Computed values

Ga substituting for Sn (11-fold site) in LaRhSn5 (space group P4/mmm) (1 in 20) was studied in PBEsol, where its N(E) within ~0.4 eV of E_F equals 0.462 states/eV per atom.
Be substituting for Al (site 1 of 2) in D022 NbAl3 (space group I4/mmm) (6.67% Be) was studied in PBEsol, where its N(E) within ~0.4 eV of E_F equals 0.239 states/eV per atom.
Within HSE06, monoclinic Pt4Ag2Se7S (space group #5) (far pair) is found to have a N(E) within ~0.4 eV of E_F of 0.423 states/eV per atom.
Within OFR2, tetragonal CoNi4Si10 (space group #87) is found to have a N(E) within ~0.4 eV of E_F of 0.217 states/eV per atom.